DFT results

LuNbS4 in P2/c; DFT-PBEsol; softest optical mode frequency at q = 0 (negative if unstable): 61.67 cm^-1
AsGaInSb in Pmm2, uniaxially strained by -4.5% along [100]; DFT-PBEsol; softest optical mode frequency at q = 0 (negative if unstable): 27.76 cm^-1
Mg2PdPtH8 in C2/m; DFT-HSE06; softest optical mode frequency at q = 0 (negative if unstable): -161.4 cm^-1
Cu4Si in I4/m, uniaxially strained by +2.25% along [001]; DFT-HSE06; softest optical mode frequency at q = 0 (negative if unstable): 118.3 cm^-1
Ag3CuLa2 in Cm; PET-OMat-S (machine-learned potential); softest optical mode frequency at q = 0 (negative if unstable): 45.54 cm^-1
Ag4Cu in Immm; PET-MAD-S 1.6 (machine-learned potential); softest optical mode frequency at q = 0 (negative if unstable): 59.69 cm^-1
Ga2SeTe2 in Cc, -1.5% biaxial strain in (010), no Poisson relaxation; DFT-r2SCAN; softest optical mode frequency at q = 0 (negative if unstable): 41.76 cm^-1; mean high-frequency relative permittivity: 8.167; directionally averaged long-wavelength refractive index: 2.858
PdPtZnZr in Imm2; DFT-PBEsol; softest optical mode frequency at q = 0 (negative if unstable): 88.99 cm^-1
Al3Ga3Ni4Ta2 in I4/mmm, lattice parameters set to V2Ni4Al3Ga3 values; DFT-PBEsol; softest optical mode frequency at q = 0 (negative if unstable): 96.57 cm^-1
Ni2RhZn3 in P4/mmm; DFT-r2SCAN; softest optical mode frequency at q = 0 (negative if unstable): 118.3 cm^-1
TaNbCo6Al4 in I4/mmm; MACE-MPA-0 (machine-learned potential); softest optical mode frequency at q = 0 (negative if unstable): 94.54 cm^-1
cubic perovskite BaNbO3 in Pm-3m; MACE-MPA-0 (machine-learned potential); softest optical mode frequency at q = 0 (negative if unstable): 113.0 cm^-1
TaNbPt2Au8 in C2/m, on the lattice of TaNbPt2Pd8; PET-OMat-S (machine-learned potential); softest optical mode frequency at q = 0 (negative if unstable): 69.28 cm^-1
GeTaY in P4/nmm; PET-OMat-S (machine-learned potential); softest optical mode frequency at q = 0 (negative if unstable): 106.4 cm^-1
Ag3PO4 in P-3m1; r2SCAN+D3(BJ); softest optical mode frequency at q = 0 (negative if unstable): 21.09 cm^-1
In2Ir in C2/m, +4.5% biaxial strain in (001), no Poisson relaxation; MACE-MPA-0 (machine-learned potential); softest optical mode frequency at q = 0 (negative if unstable): 67.60 cm^-1
AgF6Sn in P-1, +3% biaxial strain in (001), no Poisson relaxation; DFT-PBEsol; softest optical mode frequency at q = 0 (negative if unstable): 51.50 cm^-1
As3ScSe4Te2 in Cm; r2SCAN+D3(BJ); softest optical mode frequency at q = 0 (negative if unstable): 23.00 cm^-1
dicobalt boride in C2/m; SevenNet-0 (machine-learned potential); softest optical mode frequency at q = 0 (negative if unstable): 203.3 cm^-1
Hf2PtSi2 in Immm; vdW-DF2; softest optical mode frequency at q = 0 (negative if unstable): 91.81 cm^-1
Nb3Zn2 in I4/mmm; MACE-MPA-0 (machine-learned potential); softest optical mode frequency at q = 0 (negative if unstable): 79.81 cm^-1
GeNb2 in P-62m; DFT-PBEsol; softest optical mode frequency at q = 0 (negative if unstable): 63.16 cm^-1
NbRh2Al3 in P4/mmm, -2% biaxial strain in the (001) plane; DFT-HSE06; softest optical mode frequency at q = 0 (negative if unstable): 119.8 cm^-1
MgS5SeZn5 in P3m1; PET-MAD-S 1.6 (machine-learned potential); softest optical mode frequency at q = 0 (negative if unstable): 36.03 cm^-1; direction-averaged lattice contribution to the thermal conductivity at 300 K: 13.61 W/(m K); κL (⊥ c, 300 K): 14.96 W/(m K); c-axis κ_lat at 300 K: 10.91 W/(m K); orientation-averaged phonon thermal conductivity at 300 K for isotopically pure material: 14.20 W/(m K)